Within DFT (PBE), a two-dimensional structure of GeBiSbTe4 (uniaxial ΔL/L_0 = +2% along the in-plane direction orthogonal to a shortest lattice vector) (remark: doubtful) is found to have an E_vac − E_VBM of 5.26 eV.
Within DFT (PBE), a two-dimensional structure of Bi4Se3S3 (remark: doubtful) is found to have an E_vac − E_VBM of 4.74 eV.
Within rSCAN, a sheet of Bi2Se3 is found to have an E_vac − E_VBM of 5.92 eV.
Within DFT (LDA), a two-dimensional structure of WSSe (remark: doubtful) is found to have an E_vac − E_VBM of 5.54 eV.
Within revPBE+D3, a sheet of As2Te3 is found to have an E_vac − E_VBM of 4.76 eV.
A sheet of Zr4S5Se3 was studied in RPBE, where its E_vac − E_VBM equals 5.76 eV.
Within DFT (PBEsol), a two-dimensional structure of SnSSe (-2.4% uniaxial strain along the shortest lattice vector) (remark: doubtful) is found to have an E_vac − E_VBM of 6.07 eV.
A two-dimensional structure of Zn2NI was studied in PBE0@PBE (remark: doubtful), where its E_vac − E_VBM equals 5.81 eV.